Simulation summary

With HSE, we obtain for MgVIrZn (space group F-43m) a hole effective mass m$_h$* harmonically averaged over directions of 0.643 m₀.
Calculations on tetragonal Ba$_4$CuAuAs$_2$ (space group P4/nmm) (superlattice with a 2 + 2 repeat) with AM05 yield a hole effective mass m$_h$* harmonically averaged over directions of 0.330 m₀.
With r²SCAN, we obtain for monoclinic Ba$_2$MoWO$_8$ (space group P2/c) (superlattice with a 2 + 2 repeat) (remark: doubtful) a hole effective mass m$_h$* harmonically averaged over directions of 3.165 m₀.
With GGA-PBEsol, we obtain for KAgBr2 (space group Pmmm) (3 + 3 superlattice) (remark: doubtful) a hole effective mass m$_h$* harmonically averaged over directions of 1.687 m₀.
With MS-PBEl, we obtain for triclinic SiGeSe$_2$S$_2$ (space group P1) (superlattice with a 1 + 1 repeat) a hole effective mass m$_h$* harmonically averaged over directions of 0.646 m₀.
With SG4, we obtain for monoclinic Ca$_2$MoSeO$_8$ (space group P2/c) (superlattice with a 2 + 2 repeat) a hole effective mass m$_h$* harmonically averaged over directions of 2.340 m₀.
Calculations on CdSiN2 (space group I-42d) with TM yield a hole effective mass m$_h$* harmonically averaged over directions of 1.038 m₀.
With GGA-PBEsol, we obtain for triclinic AgFeCl$_3$I (space group P1) a hole effective mass m$_h$* harmonically averaged over directions of 1.068 m₀ and a highest spin magnetic moment among all atomic sites of 3.573 μ_B.
Calculations on monoclinic yttrium fluoroselenide (space group C2/m) with r²SCAN yield a hole effective mass m$_h$* harmonically averaged over directions of 0.850 m₀.
Calculations on orthorhombic Rb$_2$Pt$_3$S$_4$ (space group Fmmm) with MS2 (remark: doubtful) yield a hole effective mass m$_h$* harmonically averaged over directions of 1.195 m₀.
Calculations on monoclinic Ca$_2$Sn$_4$Se$_3$S$_3$ (space group P2/m) (superlattice with a 1 + 1 repeat) with HSE yield a hole effective mass m$_h$* harmonically averaged over directions of 0.195 m₀.
Calculations on tetragonal strontium molybdate with r²SCAN yield a hole effective mass m$_h$* harmonically averaged over directions of 2.533 m₀.